First-principles data

Within one-shot HSE06 on r2SCAN+rVV10 orbitals and geometries, a free-standing (010) film of 6 cation layers cut from monoclinic (P21/c) Hf0.5Zr0.5O2 (Hf and Zr in alternate planes, at -3% biaxial strain, bare) (remark: not checked against measurements; the k-mesh can miss a band edge) is found to have an ionization energy of the surface with the higher vacuum level of 9.18 eV, an ionisation energy I measured to the lower of the slab's two vacuum levels of 9.14 eV, an electron affinity of the surface with the higher vacuum level of 3.86 eV, an electron affinity of the surface with the lower vacuum level of 3.82 eV and a calculated band gap (counting any surface states) of 5.32 eV.